First-principles data

Calculations on the etch step (*O)3Zr(OH) + HF(g) + H2O(g) → (*O)3ZrF + H2O(g) + H2O(g) (HF replacing OH, with H2O as the proton's relay; Zr in place of the reacting Si atom) on low-cristobalite SiO₂(101) carrying 4.9 single silanol (≡Si–OH) sites per nm² (1.63 nm² cell) with r²SCAN+rVV10 (remark: this method missed its lab check on barriers; a barrierless path may exist; a higher saddle may lie on the way; the saddle covers only a later part of the step; the saddle may be that of another motion) yield an activation barrier (from the start of the path) of 0.60 eV, a transition-state energy (relative to the separated reactants) of -1.62 eV and an overall barrier (largest rise from any state to a later one, desorption included) of 1.71 eV. Calculations on the reaction Si2H6(g) + H* → SiH3* + SiH4(g) (exchange with a surface group; the molecule's Si atom gives one of its own H atoms to the leaving group, and takes the surface's) at a surface Si atom on H-covered Si(111) (1.15 nm² cell) with r²SCAN+rVV10 (remark: not checked against measurements; a higher saddle may lie on the way) yield an activation barrier (from the adsorbed state) of 1.75 eV, a transition-state energy (relative to the separated reactants) of 1.56 eV, a reverse barrier (from the adsorbed products) of 1.98 eV and an overall barrier (largest rise from any state to a later one, desorption included) of 1.75 eV.